According to DFT (r2SCAN), Zn_{Al} (next to 8 Al and 4 Rh) in hexagonal Rh₂Al₅ intermetallic in P6₃/mmc, #194 (1 out of 20) has a unit-cell edge length a of 7.873 Å, a lattice parameter c of 7.877 Å, a ⟨d_NN⟩ (dopant site, 12-fold coordination) of 2.798 Å and a volumetric strain based on volume per atom of -0.146 %.